crystal; symmetry; case; functional; remark; result
elpasolite BiAgCs2Br6; -; -; DFT-PBEsol; -; V/N 35.0 Å^3/atom
VYN2Br2; R3m; under 0.5 GPa pressure; PET-OMAD-S+D3(BJ) (machine-learned potential); -; V/N 16.7 Å^3/atom
Hf2GeSiO8; Cmm2; +1.8% shear strain between [001] and [100]; DFT-PBEsol; -; calculated lowest direct band-gap energy E_dir 2.756 eV
Fe2BiScO6; R3; FM; DFT-PBE; -; "lattice constant a 5.445 Å; unit cell dimension c 14.37 Å; crystallographic density Dx 6.233 g/cc; average nearest-neighbor distance 2.000 Å"
Pt3SSe3Te2; P3m1; (0001) biaxial strain, ε = +1%; PBE+D3(BJ); -; strain perpendicular to the (0001) plane -1.371 %
CoRh; P-6m2; biaxially strained by +1.5% in the (11-20) plane, cell otherwise fixed; DFT-PBE; -; net magnetization 1.27 μB per atom
GeCSi2O8; P3; under 10 GPa pressure; DFT-r2SCAN; -; hole conductivity effective mass (directional harmonic mean) 1.795 m_e
TaP4; P4/mmm; -; DFT-r2SCAN; -; V/N 16.7 Å^3/atom
Ru2Pt; P-3m1; -; RPBE; -; "density of states N(E) averaged over approximately EF ± 0.2 eV 1.065 states/eV per atom; average vF 5.092 10⁵ m/s"
Ni2Au2In3Sn3; P3m1; +0.8% biaxial strain in the (10-10) plane; DFT-PBEsol; -; calculated bandgap 0.00 eV
Sn2SiTe4Se2; -; atomically thin sheet; DFT-r2SCAN; -; "average nearest-neighbor distance 2.700 Å; distance between the outermost atomic planes 3.646 Å; lattice constant a 3.933 Å; unit-cell edge length b 20.32 Å; avg. NN distance at the Si site (6 neighbors) 2.662 Å"
CuPt-type GaAs0.5Sb0.5; -; ε = -1.5% along [0001], all other strain components zero; DFT-PBEsol; -; "average nearest-neighbor distance 2.489 Å; min. As–1NN distance 2.431 Å; longest As–X distance (X = first-shell neighbor) 2.513 Å"
ordered In0.2Ga0.8P; R3m; -; PET-OMat-S (machine-learned potential); -; B0 71 GPa
NiPS3; -; sheet; DFT-r2SCAN; doubtful; density of states N(E) averaged over approximately EF ± 0.2 eV 0.614 states/eV per atom
ordered Hg0.5Zn0.5S; P3m1; -; WC; -; calculated bandgap 0.23 eV
In3AlGa2P6; P31m; +2% biaxial strain in the (0001) plane, other dimensions held; PBE+D4; -; conduction-band effective mass 0.12 m_e